- Mg3PdIn (C2/m): r2SCAN+rVV10 DOS near EF (about ±0.2 eV) 0.267 states/eV per atom
- (001) orthorhombic AgZn4 surface (Immm, no. 71), t_film = 20.4 Å: r²SCAN DOS near EF (about ±0.2 eV) 0.325 states/eV per atom
- (100) tetragonal SrMg2InSn surface (I4mm, no. 107), t_film = 4.7 Å: AM05 DOS near EF (about ±0.2 eV) 0.463 states/eV per atom
- (110) tetragonal Sc2PdAg surface (P4/mmm, no. 123), t_film = 11.7 Å: r2SCAN+D3(BJ)-ATM (remark: doubtful: the k-mesh, or the interpolation on it, may be too coarse) DOS near EF (about ±0.2 eV) 0.745 states/eV per atom
- (100) orthorhombic Sc2Ru3Al surface (Cmmm, no. 65), t_film = 8.7 Å: r²SCAN (remark: doubtful) DOS near EF (about ±0.2 eV) 0.823 states/eV per atom
- (11-20) rhombohedral Sc2InS surface (R-3m, no. 166), t_film = 3.5 Å: r²SCAN DOS near EF (about ±0.2 eV) 0.980 states/eV per atom
- orthorhombic DyNiSi2 (Cmcm, no. 63): GGA-PBEsol (remark: not the ground state) DOS near EF (about ±0.2 eV) 1.894 states/eV per atom, spin polarization around the Fermi energy -79.85 %, maximum spin magnetic moment on a single atom 4.760 μ_B
- (100) tetragonal Sc3Mo4 surface (I4/mmm, no. 139), t_film = 7.9 Å: AM05 DOS near EF (about ±0.2 eV) 1.511 states/eV per atom
- (001) body-centered cubic Ta surface, t_film = 4.9 Å: HSE DOS near EF (about ±0.2 eV) 0.688 states/eV per atom
- (100) monoclinic TlInSe surface (C2/m, no. 12), t_film = 21.6 Å: GGA-PBEsol DOS near EF (about ±0.2 eV) 0.173 states/eV per atom
- V3Rh7, (100)-oriented film, thickness ≈ 13 Å, indexed as {110} in the underlying cubic cell, Pt substituted for the outermost Rh: r²SCAN DOS near EF (about ±0.2 eV) 0.825 states/eV per atom
- LaPdCuSn2 (P4/nmm), (100) surface, 4.5 Å film: GGA-PBEsol DOS near EF (about ±0.2 eV) 0.755 states/eV per atom
- Fe2Ir3Zn (P4/mmm), (110) surface, 7.6 Å film: MVS DOS near EF (about ±0.2 eV) 0.713 states/eV per atom, spin polarization around the Fermi energy -54.35 %, maximum spin magnetic moment on a single atom 3.286 μ_B
- (11-20) trigonal MnRh3Ga2 surface (P-3m1, no. 164), t_film = 6.3 Å: HSEsol DOS near EF (about ±0.2 eV) 0.203 states/eV per atom, spin polarization around the Fermi energy 6.25 %, maximum spin magnetic moment on a single atom 4.387 μ_B
- (010) orthorhombic Zr2ZnSi surface (Amm2, no. 38), t_film = 9.5 Å: vdW-DF3-opt2 DOS near EF (about ±0.2 eV) 0.900 states/eV per atom
- (111) cubic YbPb3 surface (Pm-3m, no. 221), t_film = 8.3 Å: TM (remark: doubtful) DOS near EF (about ±0.2 eV) 0.668 states/eV per atom